Computed values

1. initially bare Al(111), then modified (added O: 7.3 per nm²), recoil ejection of Al from the surface, kick along the outward normal to the Al atom, which has 8 Al-Al and 2 Al-O bonds to the surface and lies 0.70 Å below the highest atom, 0.83 nm² cell at 0 K: r2SCAN molecular dynamics (remark: this method missed its lab check on differences between elements' cohesive energies; from the kinematics of one elastic head-on hit from behind, so not a sputtering threshold) minimum He projectile energy E_min for the threshold recoil 15.3 eV, minimum Ne projectile energy E_min for the threshold recoil 7.04 eV, minimum Ar projectile energy E_min for the threshold recoil 7.16 eV, minimum Kr projectile energy E_min for the threshold recoil 9.35 eV, minimum Xe projectile energy E_min for the threshold recoil 12.2 eV, knock-on threshold (incident electron energy) 78.7 keV